DFT results

Formula, Space group, System, Theory, Remark, Top optical phonon [cm⁻¹]
C15 ZrCo₂, No. 227, +1.5% biaxial strain in the (001) plane, LDA, without LO-TO splitting, 315
Sr₄Sn₃Si, No. 25, -, PET-MAD-S 1.6 (machine-learned potential), without LO-TO splitting, 240
TiNb₄C₄, No. 87, -, GGA-PBEsol, without LO-TO splitting, 725
CeSn, No. 141, -, GGA-PBEsol, without LO-TO splitting, 149
ZrTiSi2Se2, P4mm, -, PET-MAD-S 1.6 (machine-learned potential), without LO-TO splitting, 340
TiAu₂Zn, No. 123, on the lattice of TiAu2Al, GGA-PBEsol, without LO-TO splitting, 219
Ta₆W₅Ru, No. 71, -, MACE-MPA-0 (machine-learned potential), without LO-TO splitting, 188
Zr₂MoGa₂, No. 127, -, PET-OMAD-S (machine-learned potential), without LO-TO splitting, 295
Li₄Ga₂Al₂Se₃S₅, No. 1, -, PET-MAD-S 1.6+D3(BJ) (machine-learned potential), without LO-TO splitting, 456
YInTi₂O₇, No. 74, -, GGA-PBEsol, without LO-TO splitting, 789
Fe2PtMnNi4, P4/mmm, -, LDA, without LO-TO splitting, 285
C₈H₇Cl₄N₂O₂, No. 11, at 3 GPa, r²SCAN+D3(BJ), without LO-TO splitting, 3553